1. BeO (P63/m): r²SCAN 2p orbital population per O atom (occupied states) 5.0, band center ε_2p − E_VBM of occupied O states -2.30 eV
2. ThNF (R-3m): r²SCAN 2p orbital population per F atom (occupied states) 5.5, band center ε_2p − E_VBM of occupied F states -6.09 eV
3. Ni12ZnGe3 (P4/mmm): r²SCAN 3d orbital population per Ni atom (occupied states) 8.9, centre of gravity of the occupied Ni 3d states with respect to the Fermi energy -1.99 eV, 3d orbital population per Zn atom (occupied states) 10, centre of gravity of the occupied Zn 3d states with respect to the Fermi energy -7.18 eV, 4s orbital population per Ge atom (occupied states) 1.5, centre of gravity of the occupied Ge 4s states with respect to the Fermi energy -9.76 eV
4. Y2Sc2C3 (C2/m): r²SCAN 4d orbital population per Y atom (occupied states) 1.8, 3d orbital population per Sc atom (occupied states) 1.6, 2p orbital population per C atom (occupied states) 3.5, centre of gravity of the occupied C 2p states with respect to the Fermi energy -1.43 eV